[r2SCAN] C (space group Fd-3m), decohesion between adjacent (310) planes, a cut that shares one atomic plane's atoms between the two sides: longitudinal elastic constant normal to the plane = 1150 GPa